Calculated properties

With r2SCAN with independent particles and HSE06's gap, at 589 nm, we obtain for cubic dirubidium telluride a Δn at 589 nm (for hν < direct Eg) of 0.000 and a real part of the refractive index at 589 nm (provided the direct gap exceeds the photon energy) of 1.98.